Computed values

At the r²SCAN level, an isolated [110] wire in vacuum, 0.56 nm in diameter, of platinum dialuminide [No. 225] (6 atoms per unit cell, composition Al$_{4}$Pt$_{2}$, T = 300 K, transport along the wire axis) (remark: not checked against measurements; partly reconstructed from the ideal cut; very sensitive to the Fermi level) shows a ballistic conductance of 3.61 G₀, a specific ballistic conductance G$_{b}$/A of 1.14 ×10¹⁵ S/m², a (G$_{bal}$/A)/(G$_{bal}$/A)_bulk of 1.28 and a CRTA conductivity divided by the bulk value at identical τ of 0.838. According to PBEsol on rescaled r2SCAN geometries, an isolated [110] wire in vacuum, 0.56 nm in diameter, of HfAl$_{3}$ [No. 139] (D0₂₂ phase, 8 atoms per 1D cell, Al$_{6}$Hf$_{2}$, 300 K, j ∥ wire axis) (remark: not checked against measurements; partly reconstructed from the ideal cut; functionals differ widely on its moments; another spin state competes) has a ballistic quantum conductance at ΔE$_{F}$ = -0.2 eV of 3.08 G₀, a ballistic quantum conductance at ΔE$_{F}$ = -0.1 eV of 3.24 G₀, a ballistic quantum conductance at ΔE$_{F}$ = +0.1 eV of 3.68 G₀ and a ballistic quantum conductance at ΔE$_{F}$ = +0.2 eV of 3.87 G₀. At the PBEsol on rescaled r2SCAN geometries level, an isolated [110] wire in vacuum, 0.63 nm in diameter, of Al$_{3}$Os$_{2}$ [No. 139] (10 atoms per unit cell, composition Al$_{6}$Os$_{4}$, T = 300 K, transport along the wire axis) (remark: not checked against measurements; functionals differ widely on its moments) shows a ballistic quantum conductance at ΔE$_{F}$ = -0.2 eV of 2.93 G₀, a ballistic quantum conductance at ΔE$_{F}$ = -0.1 eV of 3.00 G₀, a ballistic quantum conductance at ΔE$_{F}$ = +0.1 eV of 3.80 G₀ and a ballistic quantum conductance at ΔE$_{F}$ = +0.2 eV of 3.69 G₀. According to r²SCAN, an isolated [100] wire in vacuum, 0.96 nm in diameter, of AlOs [No. 221] (16 atoms per unit cell, composition Al$_{8}$Os$_{8}$, T = 300 K, transport along the wire axis) (remark: not checked against measurements; partly reconstructed from the ideal cut) has a ballistic quantum conductance at ΔE$_{F}$ = -0.2 eV of 6.05 G₀, a ballistic quantum conductance at ΔE$_{F}$ = -0.1 eV of 8.61 G₀, a ballistic quantum conductance at ΔE$_{F}$ = +0.1 eV of 10.2 G₀ and a ballistic quantum conductance at ΔE$_{F}$ = +0.2 eV of 7.29 G₀.